Calculated properties

Q: What does a mean-field microkinetic model on optB88-vdW//rev-vdW-DF2 (worse than guessing on published processes) give for thermal ALD of CoSi2 on Si-terminated CoSi2(111) from Co(Me-amd)2, then SiH4 (doses: 10 Pa for 2 s then 100 Pa for 10 s, with 5 s purges, Me-amd: N,N'-dimethylacetamidinate) (remark: this model missed its lab check; growth from the precursor alone may be false; the precursor already loosens a ligand as it lands; the model has no sink for the precursor's carbon, so any that stays limits growth; self-limited growth, with solid C favoured; the amount may depend on the film's assumed reach)?
A: The net Co GPC at 200 °C is 14 atoms/nm² and the net Si GPC at 200 °C is 29 atoms/nm².

Q: What does a mean-field microkinetic model on optB88-vdW//rev-vdW-DF2 (worse than guessing on published processes) give for the thermal ALD cycle Co₂(CO)₈ → purge → SiH₂Cl₂ → purge for CoSi on the Co/Si-terminated (100) surface of CoSi (doses: 10 Pa for 2 s then 100 Pa for 10 s, with 5 s purges) (remark: this model missed its lab check; growth from the precursor alone may be false; the model has no sink for the precursor's carbon, so any that stays limits growth; some by-products' volatility is assumed; self-limited growth, off the film's composition, with solid SiO2 favoured)?
A: The net Co GPC at 100 °C is 1.4 atoms/nm² and the net Si GPC at 100 °C is 2.8 atoms/nm².